Calculated properties

(100) tetragonal AuPdPtTi surface in I-4m2, No. 119, 7.9 Å thick film by mBEEF (remark: doubtful: it includes the strain energy of another functional's geometry) => specific surface energy 2.01 J m-2
(100) orthorhombic Pt2Nb surface in Immm, No. 71, 4.2 Å thick film by GGA-PBEsol => specific surface energy 2.64 J m-2
K2CdSiTe4 in I-42m, (100) surface, 12.7 Å film by DFT-LDA (remark: doubtful: it includes the strain energy of another functional's geometry) => specific surface energy 0.27 J m-2
(010) monoclinic AlGaB2P4 surface in Cm, No. 8, 8.7 Å thick film by PET-OMat-S (machine-learned potential) => specific surface energy 0.84 J m-2